Simulation summary

nitrogen incorporated in place of oxygen in an amorphous oxide of In, Ga and Zn in the atomic ratio 1:1:4, O site originally coordinated by Ga (1.83 Å), Zn (1.98 Å) and In (2.05 Å) / DD-PBE0 (remark: a learned potential made the glass; not checked against measurements, and a related check on crystals missed; a single hole may be bound too weakly; one site in one model; includes a lasting rearrangement of the glass) / E_CBM - E(0/+) 0.56 eV / E(0/+) - E_VBM 2.61 eV
alpha-Al2O3, Rh_{Al} defect, charge -1, spin 1/2, about C1 symmetry, nucleus: Rh with 6 O at 2.03 to 2.21 Å, part of the defect and with the most spin / DD-PBE0 on HSE06 geometries / net spin within the atom's Voronoi cell 0.782 electrons
bare Ti(0001), C atom (in C5H7O; bonded to H and 2 C, and to Ti of the surface) of reacted acetylacetone (enol) (split into C5H7O (on Ti), O (on Ti) and H (on Ti)), coverage 0.84 per nm² / r2SCAN on r2SCAN+rVV10 geometries (remark: other products may be lower) / ground-state q_Bader(C) -0.18 e / net Bader charge of the core-ionized carbon atom, core-hole charge included -1.29 e / Bader electron gain ΔN of the adsorbate in response to core ionization (overestimates the transferred charge) 0.85
CpH(ads) → Cp(ads) + H(ads) on Pt(111) / harmonic transition-state theory on RPBE//rev-vdW-DF2 / log10 of the forward rate constant in s⁻¹ at 200 °C 5.7 / log10 of the forward rate constant in s⁻¹ at 300 °C 7.1 / log10 of the forward rate constant in s⁻¹ at 400 °C 8.1 / 300 °C reverse rate constant per site at unit coverages, log10(k/s⁻¹) 5.5 / log10 of the reaction probability per gas-surface collision at 300 °C -4.5
fluorine incorporated in place of oxygen in an amorphous oxide of In, Ga and Zn in the atomic ratio 3:1:1, average over sites / HSE06 + transition-state theory with r2SCAN prefactors (remark: a learned potential made the glass; not checked against measurements; a lower hop is often missed; one hop doesn't show how mobile it is) / log10 k_hop for F relocating by its lowest-barrier hop, k in s⁻¹, q = +1, 100 °C -6.5 / log10 k_hop for F relocating by its lowest-barrier hop, k in s⁻¹, q = +1, 250 °C -1.0 / log10 k_hop for F relocating by its lowest-barrier hop, k in s⁻¹, q = +1, 400 °C 2.1
isolated W atom adsorbed on Ta(110) covered by two pseudomorphic Ti overlayers / transition-state theory on PBEsol (remark: not checked against measurements; a lower route may have been missed; the program warned about an electronic state; the added element's arrangement is assumed) / k_hop per path along the easiest direction (T = 25 °C) 26000 s⁻¹ / k_hop per path along the easiest direction (T = 100 °C) 1.1e+06 s⁻¹ / k_hop per path along the easiest direction (T = 250 °C) 8.5e+07 s⁻¹ / k_hop per path along the easiest direction (T = 400 °C) 9.4e+08 s⁻¹
diamond cubic Si, F_{i}-Se_{Si}, charge 0, spin 1/2, about Cs symmetry, nucleus: Se with 3 Si at 2.41 to 2.42 Å and 1 F at 2.50 Å, part of the defect, 2.42 Å from the atom with the most spin / DD-PBE0 on HSE06 geometries (remark: probably depends on the cell's size; sensitive to the k-mesh; the isotropic part lacks core polarization) / isotropic ⁷⁷Se hyperfine coupling constant 484 MHz / uniaxial hyperfine parameter (A∥ − A_iso)/2 of selenium-77 20.3 MHz
zinc-blende SiC, Fe_{Si} defect, total magnetic moment 3 μB for q = +1 and 4 μB for q = 0 / DD-r2SCAN (remark: such values missed their lab check) / vertical luminescence energy for conduction-band electron capture, initial defect charge +1 1.61 eV / vertical absorption energy for exciting an electron from the defect at charge 0 to the conduction band 2.19 eV / vertical luminescence energy for valence-band hole capture, initial defect charge 0 0.42 eV / E_abs for hole photoemission to the valence band from q = +1 (vertical) 1.00 eV
(101) surface of α-cristobalite SiO2 with 4.9 Q³ silanols/nm², band of the Hf-O stretch of O bonded to Hf and Mg (one mode per cell) at the reacting site after the step Mg-O-H* + Hf(NMe2)4 → Mg-O-Hf(NMe2)3* + HNMe2 (earlier: MgCp2 binds at O-H and loses Cp as CpH, then H2O replaces the grafted group's Cp with OH, releasing CpH), A_cell = 1.6 nm² / r2SCAN+rVV10 (remark: not checked against measurements; the product may have lower forms) / out-of-plane IR intensity per cell 250 km/mol
clean Al(111), surface Al atom (bonded to 8 Al, and to Cl of the adsorbate; 0.1 Å above the adsorbate-free surface's top heavy atom) beside reacted ClF3 (split into Cl (on Al) and 3 × F (on Al)), at a coverage of 0.91/nm² / PBEsol ΔSCF on r2SCAN+rVV10 geometries (remark: its lab check passed, but had no case like this; other products may be lower) / binding energy of the Al 2p3/2 photoemission line (zero at the Fermi level, calibrated using one measured line) 73.08 eV / Al 2p3/2 binding energy shift relative to the substrate peak 0.44 eV
surface reaction CH3OH* → CH3* + OH* on Ru(10-15) precovered with 1.8 (EtCp)/nm², lateral cell area: 1.69 nm² / RPBE//rev-vdW-DF2 (remark: not checked against measurements) / ΔE_rxn (species adsorbed separately) -1.18 eV
reaction in water of the OH⁻ anion with the silicon nitride model compound Si(OH)3-NHSiH3 to break the Si–N bond, associative alternative to the lowest reaction path identified, at 1 M etchant with 4 more explicit waters / LC-ωPBE-D3(BJ)/SMD//B3LYP-D4 (remark: this method missed its lab check; ωB97M-V's Si-N barriers are far below those from measured etch rates) / Gibbs free energy of activation ΔG‡ at 25 °C for the greatest climb from the reactants or any previously reached minimum 67.4 kJ mol⁻¹
adsorbed H2Se on a bare monoclinic HfO2 (-111) surface, molecular adsorption, coverage 0.76 nm⁻² / r2SCAN+rVV10 (remark: not checked against measurements; at best metastable, as a reacted form is lower in r2SCAN+rVV10) / adsorption energy (negative if bound) -0.70 eV
amorphous InZnO_x (In/Zn = 1/2), In atom (bonded to 5 O; to 6 O without the defect; 2.38 Å from the defect) at an O vacancy (charge 0; the missing O was bonded to 3 In and 2 Zn; nearest metals Zn at 1.6 Å, In at 1.9 Å, In at 2.4 Å, Zn at 2.4 Å and In at 2.7 Å) / LAK on r2SCAN geometries (remark: such values missed their lab check, which had only other elements; a learned potential made the glass; includes a lasting rearrangement of the glass; the sign means little, as η is near 1) / ¹¹⁵In NMR quadrupolar coupling parameter C_Q 222 MHz
reaction Cu(dmap)2* → Cu(CH3N(CH3)CH2C(CH3)O)(dmap)* + H* on Al-terminated θ-CuAl2(001) precovered with 16.4 H per nm², 1.83 nm² cell, dmap: 1-dimethylamino-2-propoxide / harmonic transition-state theory on r2SCAN+rVV10//rev-vdW-DF2 (remark: the same calculation in rev-vdW-DF2 missed its lab check on clean surfaces' barriers; the saddle has no imaginary mode on a rigid slab; the surface itself rearranges; the layer rearranges into a higher form than its reference, and a lower one may exist; may include a further rebuilding of the surface; may be too fast, as any rise to the separated fragments isn't counted) / log10 of the unblocked reaction probability per gas-surface encounter at 300 °C (no blocking by the layer) 0.0
the reaction CHCCCC* → CHCCC* + C* on Al/Ru-terminated RuAl(110) / rev-vdW-DF2 (remark: this method missed its lab check) / reaction barrier measured from the adsorbed reactant 1.04 eV
beta-Ga2O3 [C2/m], Tc-for-Ga substitution, charge +2, spin 1, on the Ga site with 6 O at a mean 2.00 Å, about C1 symmetry, nucleus: Ga with 6 O at 1.91 to 2.16 Å, 3.13 Å from the atom with the most spin / HSE06 / ⁶⁹Ga quadrupole coupling constant 20.9 MHz / nuclear quadrupole coupling asymmetry η 0.54 / net spin within the atom's Voronoi cell 0.010 electrons / atomic s spin population ρs (PAW sphere) 0.005 electrons / p-orbital spin population in the atom's PAW sphere 0.005 electrons / d-orbital spin population in the atom's PAW sphere 0.002 electrons
HfZrO4 [Pc], Ta on Hf's site next to a vacancy of O, polar orthorhombic phase, Hf and Zr in alternate (001) planes, charge 0, spin 1/2, on the O site with 2 Hf and 2 Zr at a mean 2.19 Å, about C1 symmetry, nucleus: Zr with 6 O at 2.07 to 2.21 Å, 3.32 Å from the atom with the most spin / PBEsol on HSE06 geometries (remark: hardly checked against measurements for such a metal; the isotropic part is numerically unsure by about 3 MHz; the isotropic part lacks core polarization) / isotropic hyperfine parameter a for zirconium-91 8.29 MHz
BH3* decomposition to BH2* and H* on the (111) face of rhodium carrying 1.9 acetylacetonate groups per square nanometer, 1.57 nm² cell, acac: acetylacetonate / harmonic transition-state theory on rev-vdW-DF2 (remark: this method missed its lab check on clean surfaces' barriers) / log10 of the forward rate constant in s⁻¹ at 200 °C 12.9 / log10 of the forward rate constant in s⁻¹ at 300 °C 13.0 / log10 of the forward rate constant in s⁻¹ at 400 °C 13.1 / 300 °C reverse rate constant per site at unit coverages, log10(k/s⁻¹) 11.5
Ir(111) with a quarter monolayer of O adsorbed at fcc hollows in a (2×2) pattern, Al atom (bonded to 3 N, and to O of the surface) of intact adsorbed Al(NMe2)3, at a coverage of 0.98/nm² / r2SCAN ΔSCF on r2SCAN+rVV10 geometries (remark: its lab check passed, but had no case like this; its calibration, in a metal, may not carry over) / binding energy of the Al 2p3/2 photoemission line (zero at the Fermi level, calibrated using one measured line) 73.17 eV
thermal ALD of tungsten films on W(110) from W(CH3)6, with CH3OH as the second reactant, doses: 10 Pa for 2 s then 100 Pa for 10 s, with 5 s purges / a mean-field microkinetic model on rev-vdW-DF2 (worse than guessing on published processes) (remark: this model missed its lab check; the model has no sink for the precursor's carbon, so any that stays limits growth; saturation is unsure, as dense layers rebuild the surface; no growth of W, with solid C favoured; that may be false, as this functional puts deposition too far uphill) / net growth per cycle (GPC) of W at 100 °C 0.00 atoms/nm² / net growth per cycle (GPC) of W at 200 °C 0.00 atoms/nm² / net growth per cycle (GPC) of W at 300 °C 0.00 atoms/nm² / net growth per cycle (GPC) of W at 400 °C 0.00 atoms/nm²
parallel-stacked bilayer GaS halfway between the AbbA BccB and AbbA CaaC stackings, P⊥ = 2 GPa, sites bottom → top, anions uppercase / r2SCAN+rVV10 (remark: not checked against measurements) / energy (enthalpy) relative to AbbA BccB stacking 27.81 meV per unit cell / interlayer spacing d (between the facing atomic planes) 3.023 Å
gaseous IrF2Cl2, name: dichlorodifluoroiridium / binary-encounter-Bethe (BEB) theory on Hartree-Fock orbitals with an ωB97M-V threshold (remark: not checked against measurements; its ionization threshold is unsure) / k_ion (Maxwellian electrons, kBT = 2 eV) 9.9e-17 m³/s
amorphous GaZnO_x (Ga/Zn = 1/5), Zn atom (bonded to 4 O at 1.89 to 2.20 Å), sample 3, generated by quenching, no defect introduced / LAK on r2SCAN geometries (remark: such values missed their lab check; a learned potential made the glass; the sign means little, as η is near 1) / ⁶⁷Zn quadrupole coupling constant (C_Q) 28.0 MHz
wurtzite AlN [P63mc], Li_{Al}-Hf_{Al}, charge 0, spin 1/2, about C1 symmetry, nucleus: N with 4 Al at 1.88 to 1.90 Å, 2.91 Å from the atom with the most spin / DD-PBE0 on HSE06 geometries / a_iso(¹⁴N) 2.95 MHz / nitrogen-14 anisotropic hyperfine parameter (A∥ − a)/2 2.19 MHz / net spin within the atom's Voronoi cell 0.037 electrons
HF2⁻-induced Si–C bond scission in Si(OH)3–CH3 (low-k OSG cluster model) in aqueous solution, associative pathway, 6 additional explicit waters, etchant concentration 1 mol/L / ωB97M-V/SMD//B3LYP-D4 (remark: this method missed its lab check; the change with temperature is unreliable) / Gibbs free energy of activation ΔG‡ at 80 °C for the greatest climb from the reactants or any previously reached minimum 159.5 kJ mol⁻¹ / log10 of the Eyring rate constant per bond (s⁻¹) at 80 °C and 1 M etchant -10.7
polar orthorhombic Hf0.5Zr0.5O2 (space group 29) with a cation-site Ce fraction of 12.5%, (111) layer under equibiaxial strain of -2%, one Hf14Zr14Ce4O64 special quasi-random cell, domain-wall-free switching through Pbcm with oxygen displaced across the cation layers / HSE06 on r2SCAN+rVV10 geometries / calculated band gap (at the transition state) 3.95 eV
HfSiO4 [I41/amd], Ni on Hf's site, in its lowest form at each charge / HSE06 (remark: the supercell may bias an open shell's anisotropy; not checked against measurements) / dE_f/dε_∥ ((001) biaxial strain, tension positive, charge state -2, EF = E_VBM) 25 meV/% / rate of change of the formation energy with uniaxial-stress tensile strain along [100], q = -2, Fermi energy at the valence band edge, lowest value over orientations 10 meV/% / max ∂E_form/∂ε for [100] uniaxial stress, tension positive, maximum taken over orientations, charge state q = -2, εF = VBM 14 meV/%
amorphous Ga-Zn oxide (Ga:Zn = 5:1), Ga atom (bonded to 4 O; 3.29 Å from the defect) at an O vacancy holding one H (charge +1; as H on metal; the missing O was bonded to 2 Ga and 1 Zn; nearest metals Ga at 2.0 Å, Ga at 2.0 Å, Zn at 2.6 Å, Ga at 3.1 Å and Ga at 3.3 Å) / r2SCAN (remark: not checked against measurements; a learned potential made the glass; without the cell's charged background, about 0.2 eV higher per unit of positive charge; with the core hole its sign may differ) / initial-state Ga 1s binding energy relative to the average for gallium in the defect-free film 0.43 eV / initial-state gallium 1s core-electron binding energy minus that of the same atom without the defect 0.19 eV
pre-reaction complex of the gas-phase ligand exchange HfHF3 + AlH3 → HfH2F2 + AlH2F, calculated as a singlet / PBE0-D3(BJ)//ωB97X-D3(BJ) (remark: not checked against measurements) / ΔH_298 with respect to the isolated reactants -141.8 kJ mol⁻¹
thermal atomic layer deposition of MoSi2 on the Si-terminated (10-11) surface of hexagonal MoSi2 using MoCl5 followed by SiH3N(CH3)2, doses: 10 Pa for 2 s then 100 Pa for 10 s, with 5 s purges / a mean-field microkinetic model on optB88-vdW//rev-vdW-DF2 (worse than guessing on published processes) (remark: this model missed its lab check; some by-products' volatility is assumed; saturation is unsure, as dense layers rebuild the surface; etching, with solid C favoured; that may be false, as this functional puts deposition too far uphill) / net growth per cycle (GPC) of Mo at 300 °C -0.90 atoms/nm² / net growth per cycle (GPC) of Si at 300 °C -1.8 atoms/nm²
amorphous InGaZnO4 (cooled at 3 K/ps), O atom (neighbours Ga at 1.83 Å (which has 4 O), Ga at 1.84 Å (4 O), In at 2.33 Å (4 O); 3.62 Å from the defect) at an O vacancy (charge 0; the missing O was bonded to 1 In, 1 Ga and 1 Zn; nearest metals Zn at 1.5 Å, In at 1.6 Å, Ga at 2.6 Å, Ga at 3.3 Å and In at 3.7 Å), 1 eV broadening, energy scale calibrated to ZnO's measured peak / r2SCAN with half a core hole (remark: such values missed their lab check; a learned potential made the glass) / X-ray absorption onset E_onset at the O K edge (0.25 Mb criterion) 532.20 eV / centroid energy of the O K-edge absorption spectrum between 528 and 548 eV 539.06 eV / O K-edge XANES peak energy (peak 1 of 3) 534.9 eV / energy of the 2nd of 3 peaks in the O K-edge XANES 538.6 eV / energy of the 3rd of 3 absorption maxima at the oxygen K edge 543.2 eV